formula	space group	case	theory	remark	result
tetragonal strontium hafnate	-	lithium incorporated on the strontium sublattice	r2SCAN with HSE06 band edges	The perfect crystal gains by a distortion that a defect or a carrier set off in another calculation, so it is probably unstable at 0 K, and these numbers are for the undistorted form	unpaired electrons (charge +1) 0.00; unpaired electrons (charge 0) 1; unpaired electrons (charge -1) 0.00
monoclinic aluminum tantalate (AlTaO₄)	C2/m	fluorine incorporated on the oxygen sublattice, crystallographic site 4i, (x, y, z) = (0.14, 0, 0.03)	r2SCAN with HSE06 band edges	-	unpaired electrons (charge +1) 0.00; unpaired electrons (charge 0) 1
xenotime YPO4	I41/amd	Hf on Y's site	r2SCAN with HSE06 band edges	-	unpaired electrons (charge +1) 0.00; unpaired electrons (charge 0) 1; unpaired electrons (charge -1) 2
orthorhombic magnesium fluoride (MgF₂)	Pbcn	native fluorine interstitial	r2SCAN with HSE06 band edges	-	unpaired electrons (charge +1) 0.00; unpaired electrons (charge 0) 1; unpaired electrons (charge -1) 0.00
monoclinic Al4 Ge1 O8	C2/m	aluminum on the germanium site	r2SCAN with HSE06 band edges	further charges may be stable	unpaired electrons (charge 0) 1; unpaired electrons (charge -1) 0.00
SrCa3O4	Pm-3m	Ca vacancy	r2SCAN with HSE06 band edges	-	unpaired electrons (charge -1) 1; unpaired electrons (charge -2) 0.00
tetragonal ordered Mg₀.₂₅Hg₀.₅Cd₀.₂₅Te	I4̄2m	cobalt incorporated on the magnesium sublattice	r2SCAN+rVV10 with HSE06 band edges	-	unpaired electrons (charge 0) 3
hexagonal Ga1 La3 Se7 Zn1	P6₃	gallium on the zinc site	r2SCAN+rVV10 with HSE06 band edges	-	unpaired electrons (charge +1) 0.00; unpaired electrons (charge 0) 1; unpaired electrons (charge -1) 0.00
rutile TiO2	P42/mnm	Si on Ti's site	r2SCAN with HSE06 band edges	-	unpaired electrons (charge +2) 0.00; unpaired electrons (charge +1) 1; unpaired electrons (charge 0) 0.00
rhombohedral As4 Cu6 Hg3 S12	R3	selenium incorporated on the arsenic sublattice, site 9b, x/a = 0.17, y/b = 0.12, z/c = 0.99	r2SCAN with HSE06 band edges	further charges may be stable	unpaired electrons (charge +1) 0.00; unpaired electrons (charge 0) 1; unpaired electrons (charge -1) 0.00; unpaired electrons (charge -3) 0.00
triclinic ordered Hf₀.₂₅Ti₀.₇₅O₂	P1̄	native hafnium interstitial	r2SCAN with HSE06 band edges	further charges may be stable	unpaired electrons (charge +4) 0.00; unpaired electrons (charge +3) 1; unpaired electrons (charge +2) 0.00
molybdenite (molybdenum disulphide)	P6₃/mmc	boron interstitial	r2SCAN+rVV10 with HSE06 band edges	further charges may be stable	unpaired electrons (charge +3) 0.00; unpaired electrons (charge +2) 1; unpaired electrons (charge +1) 0.00; unpaired electrons (charge 0) 1; unpaired electrons (charge -1) 0.00
alpha-pentalithium aluminate	-	nitrogen incorporated on the oxygen sublattice, Wyckoff site 8c, atomic coordinates 0.01, 0.51, 0.75	r2SCAN with HSE06 band edges	-	unpaired electrons (charge +1) 2; unpaired electrons (charge 0) 1; unpaired electrons (charge -1) 0.00
tetragonal ordered KMgAs₀.₅P₀.₅	P4mm	oxygen incorporated on the arsenic sublattice	r2SCAN+rVV10 with HSE06 band edges	-	unpaired electrons (charge +1) 0.00; unpaired electrons (charge 0) 1
TlDySe2	R-3m	interstitial Se	r2SCAN+rVV10 with HSE06 band edges	further charges may be stable	unpaired electrons (charge 0) 0.00; unpaired electrons (charge -1) 1; unpaired electrons (charge -2) 0.00
γ-silicon nitride	-	native nitrogen interstitial	r2SCAN with HSE06 band edges	further charges may be stable	unpaired electrons (charge +3) 0.00; unpaired electrons (charge +1) 0.00; unpaired electrons (charge 0) 1; unpaired electrons (charge -1) 0.00